Calculated properties

Within vdW-DF-cx, the (10-10) face of ZnO (8.5 Å thick film) (remark: doubtful: it includes the strain energy of another functional's geometry) is found to have a surface energy per unit area of 1.08 J/m^2.
Within PBEsol+D3(BJ), the (11-20) face of Cd2AsBr (P3m1, no. 156) (4.4 Å thick film) (remark: doubtful: it includes the strain energy of another functional's geometry) is found to have a surface energy per unit area of 0.32 J/m^2.
The (0001) face of LiHg3 (P63/mmc, no. 194) (9.4 Å thick film) was studied in optB86b-vdW (remark: doubtful: it includes the strain energy of another functional's geometry), where its surface energy per unit area equals 0.51 J/m^2.
The (010) face of ordered Zr0.5Ti0.5Si2 (Pmmn, no. 59) (7.2 Å thick film) was studied in DFT-PBEsol (remark: doubtful: it includes the strain energy of another functional's geometry), where its surface energy per unit area equals 1.77 J/m^2.
Within BLYP, the (11-20) surface of VN (P63mc) (4.5 Å film) is found to have a surface energy per unit area of 1.07 J/m^2.
The (001) face of Cd3SSe2 (Immm, no. 71) (5.9 Å thick film) was studied in DFT-r2SCAN, where its surface energy per unit area equals 0.67 J/m^2.
Within DFT-PBE, the (001) face of β-FeB (Pnma, no. 62) (7.9 Å thick film) (remark: doubtful: it includes the strain energy of another functional's geometry) is found to have a surface energy per unit area of 2.78 J/m^2.
The (11-20) face of FeMnSSe (R3m, no. 160) (5.2 Å thick film) was studied in SevenNet-l3i5 (machine-learned potential), where its surface energy per unit area equals 0.30 J/m^2.
Within PET-OMAD-S (machine-learned potential), the (11-20) face of Ba2N (R-3m, no. 166) (4.0 Å thick film) is found to have a surface energy per unit area of 0.13 J/m^2.
The (110) face of MoSi2-type Au2Al (I4/mmm, no. 139) (11.7 Å thick film) was studied in DFT-PBE (remark: doubtful: it includes the strain energy of another functional's geometry), where its surface energy per unit area equals 0.72 J/m^2.
Within PET-MAD-S 1.6 (machine-learned potential), the (100) face of wurtzite-derived ZnSiN2 (7.9 Å thick film) is found to have a surface energy per unit area of 2.04 J/m^2.
Within DFT (LDA), the (110) face of Ca3BN3 (P4/mmm, no. 123) (12.6 Å thick film) (remark: doubtful: it includes the strain energy of another functional's geometry) is found to have a surface energy per unit area of 0.79 J/m^2.